| crystal | system | theory | Al-O bond distance at the defect site [angstrom] | net spin magnetic moment [μ_B] |
|---|---|---|---|---|
| sinoite (Si₂N₂O) | Al(Si)–Al(Si) center, C1 geometry, q = 0 | r²SCAN | 1.692 | 2 |